Simulation summary

PBEsol run on In₂AsP [P4̄m2, #115], neutral missing arsenic atom (V_As), 32-atom cell finished: mean radial displacement of the defect's first coordination shell (positive outward) = -0.342 Å, max. displacement of host atoms = 0.464 Å
HSE06 run on Ga₂AlN₃(112̄0) [P3m1, #156], 6.4 Å film finished: ionization potential = 6.54 eV
PBEsol run on CdP₄(010) [P2₁/c, #14], 10.2 Å film (remark: doubtful: the cells may differ in a second way, such as a distortion that only some of them made, so their differences needn't come from the stated change) finished: E_surf = 0.82 J m⁻²
HSE06 run on rock-salt PbTe [Fm3̄m, #225] finished: calculated VBM–CBM gap = 1.05 eV; vs expt.: band gap 0.31 eV (rock salt, 300 K)
PBEsol run on Ba3CaRu2O9 [P63/mmc], neutral Ba vacancy (site 1 of 2), 30-atom cell, from the pure elements (remark: doubtful: the cell isn't fully relaxed) finished: formation enthalpy = 6.99 eV
PET-OMat-S+D3(BJ) (machine-learned potential) run on WMoSe₄ [Pmma, #51] finished: ΔEf = -0.62 eV per atom
PET-OMat-S (machine-learned potential) run on B20 RhSi, antimony incorporated on the silicon sublattice (Sb_Si), 1 in 16 finished: substitution energy = 1.99 eV
r2SCAN+D3(BJ)-ATM run on Hg₃S₂Se [Cm, #8] finished: average volume per atom = 26.8 Å³/atom
PBE run on Ti2SiGe [Pmmm], neutral Si vacancy, 32-atom cell, from the pure elements finished: formation enthalpy = 1.83 eV
PBEsol run on Ta₂VC₃ [I4/mmm, #139] finished: single-crystal elastic constant C33 = 666.8 GPa, single-crystal elastic constant C44 = 176.2 GPa
r²SCAN run on TaW₂Mo₂N₅ [P6̄m2, #187], neutral missing tantalum atom (V_Ta), 40-atom cell, from the pure elements finished: formation enthalpy = 1.45 eV
PBE run on Ta₂WCN₂ [Amm2, #38] finished: elastic Debye temperature θD = 527.0 K
PBEsol run on TaNbO₅ [Pm, #6], hafnium incorporated on the tantalum sublattice (Hf_Ta), 1 in 4 (remark: doubtful) finished: total magnetization of the cell = 0.144 μ_B, maximum atom-resolved spin moment = 0.017 μ_B
PBEsol run on MoSiC₂ [P6₃mc, #186] finished: lowest zone-center optical phonon frequency (negative if imaginary) = 75.73 1/cm
r2SCAN+rVV10 run on Ca₃S₂Se(112̄0) [P6̄m2, #187], 6.0 Å film finished: electron affinity (EA) = 2.41 eV
revPBE run on LiAlS₂(112̄0) [P3m1, #156], 11.3 Å film finished: calculated VBM–CBM gap = 2.47 eV
PW91 run on Au₃Cd(111) [Pm3̄m, #221], 4.9 Å film (remark: doubtful: it includes the strain energy of another functional's geometry) finished: E_surf = 0.59 J m⁻²
WC run on GaAlPN [I2₁2₁2₁, #24] finished: average volume per atom = 15.2 Å³/atom
r²SCAN run on HfSnO₄ [Pmma, #51] finished: average volume per atom = 20.3 Å³/atom
PBE run on Ge5Si [Imm2], (010) surface, 6.0 Å film, hydrogen-capped finished: calculated minimum direct band gap = 1.524 eV
r²SCAN run on InGaAsSb [P3m1], neutral In-on-Ga antisite, 36-atom cell finished: calculated energy gap between occupied and unoccupied states = 0.129 eV
PBEsol run on HfZrV₂S₃Se₅, 2D form finished: ΔEf = -1.05 eV per atom
r2SCAN+D3(BJ) run on InGaSe₂ [P6₃mc, #186] finished: conduction-band effective mass = 0.12 m_0
r²SCAN run on TiN, neutral missing titanium atom (V_Ti), 32-atom cell finished: mean density of states in a window of roughly ±0.4 eV centred on EF = 0.405 states/eV per atom
r2SCAN+SOC run on Y₃InN₄ [I4/mmm, #139], tin incorporated on the indium sublattice (Sn_In), 1 in 4 (remark: doubtful: it includes the strain energy of another functional's geometry) finished: substitution energy = 0.96 eV
LDA run on h-MgO(101̄0), 9.1 Å film finished: electron affinity (EA) = 2.54 eV; vs expt.: MgO (Fm-3m): electron affinity 0.85 eV
PBEsol run on GaAlS3 [C2/m], (010) surface, 7.2 Å film finished: E_surf = 0.24 J m⁻²
rev-vdW-DF2 run on Heusler TiRu2Al [Fm-3m], neutral Ru vacancy, 32-atom cell (remark: doubtful) finished: mean density of states in a window of roughly ±0.4 eV centred on EF = 0.711 states/eV per atom
LDA run on MgHgS₂ [R3m, #160], under +1.5% of biaxial strain in the (0001) plane ({111} on the underlying cubic axes) finished: calculated widest gap in the density of states around EF = 0.605 eV, calculated energy gap between occupied and unoccupied states = 0.605 eV
PBEsol run on ScInO₃ [R3c, #161] finished: a-axis length = 5.402 Å, length of lattice vector c = 14.41 Å, D_calc = 5.682 g cm⁻³, mean nearest-neighbor separation = 2.070 Å, average bond length from Sc to its 6 closest atoms = 2.122 Å
PBEsol run on MnFeNi₂ [P4/mmm, #123], cobalt incorporated on the manganese sublattice (Co_Mn), 25% Co finished: mean density of states in a window of roughly ±0.4 eV centred on EF = 1.048 states/eV per atom, near-EF spin polarization = -18.83 %, total magnetization of the cell = 26.85 μ_B, maximum atom-resolved spin moment = 3.131 μ_B
MACE-MPA-0 (machine-learned potential) run on Zn₃SSe₂ [P3m1, #156], bromine incorporated on the selenium sublattice (Br_Se) (site 1 of 2), 1 in 8 finished: substitution energy = 0.35 eV